DFT results

According to r2SCAN meta-GGA, Nb7Pt in #166 has a worst-axis resistivity scaling figure of merit ρ0 × λ of 11.4 ×10⁻¹⁶ Ω m². According to r2SCAN meta-GGA, La2MgPt4Zn3 in #115 has a worst-axis resistivity scaling figure of merit ρ0 × λ of 16.9 ×10⁻¹⁶ Ω m².